DFT results

HISS gives Ge_3≡Ge• + OH near the GeO₂/Ge(001) interface (in the germanium, 0.8 Å away from interface 1) (remark: one site in one model; shallow levels aren't counted; a lower structure may be missing) a stable charge across the gap of Ge of 0.00 e.